Simulation summary

Formula; Space group; Case; Theory; Remark; Principal ¹¹⁹Sn hyperfine value (smallest in size) [MHz]; Principal ¹¹⁹Sn hyperfine value (middle in size) [MHz]; Principal ¹¹⁹Sn hyperfine value (largest in size) [MHz]
rutile SnO₂; P4₂/mnm, no. 136; In_Sn defect, charge +1, spin 1, about C2v symmetry, nucleus: Sn with 6 O at 2.06 to 2.07 Å, 3.73 Å from the atom with the most spin, mean of 2 alike; HSE06 hybrid DFT; the isotropic part lacks core polarization; 5.14; 5.78; 5.93